| crystal | symmetry | case | functional | result | observed |
|---|---|---|---|---|---|
| trigonal ordered Hg0.375Zn0.625Se | No. 156 | - | PET-OMat-S (machine-learned potential) | elastic stiffness c44 18.68 GPa | - |
| YScN2 | P4/mmm | - | SCAN | reciprocal of the direction-averaged inverse hole effective mass 0.364 mₑ | - |
| TlGaSe2 | I4/mcm | - | GW (G₀W₀@PBE) | calculated energy band gap 0.81 eV | TlGaSe2 (C2/c): band gap 1.93 eV |
| trigonal Pt2SSe2Te | No. 156 | - | rev-vdW-DF2 | density of states within about 0.2 eV of the Fermi energy 0.613 states/eV per atom | - |
| rhombohedral Cd2SbBr | No. 166 | - | TPSS | density of states within about 0.2 eV of the Fermi energy 0.254 states/eV per atom; mean magnitude of the group velocity on the Fermi surface 7.119 10⁵ m/s | - |
| hexagonal WPtS4 | No. 187 | +2% (0001) biaxial strain, out-of-plane dimension fixed | PBEsol | density of states within about 0.2 eV of the Fermi energy 0.478 states/eV per atom | - |
| ordered W0.5Mo0.5Te2 | - | 2D slab, uniaxially strained in-plane by -1.5%, normal to a shortest lattice vector | PBE | ionization potential (IP) 4.74 eV | - |
| monoclinic CoNiCuAl3 | No. 6 | biaxial ε_∥ = -0.75%, (010) plane | PBE | density of states within about 0.4 eV of the Fermi energy 0.379 states/eV per atom; spin polarization near E_F -7.73 %; highest spin moment of any atom 0.621 Bohr magnetons | - |
| tetragonal PbAl2ZrO6 | No. 123 | - | r2SCAN | heat of formation -2.76 eV/atom | - |
| trigonal Zn3SSe2 | No. 156 | uniaxially strained by -0.5% along [1-100] | LDA | cell volume per atom 20.7 A^3/atom | - |
| monoclinic Ge4SSe2Te | No. 6 | - | HSE06 | calculated energy band gap 1.03 eV | - |
| monoclinic Li4GeCO6 | No. 5 | - | PBE0 | calculated energy band gap 7.07 eV | - |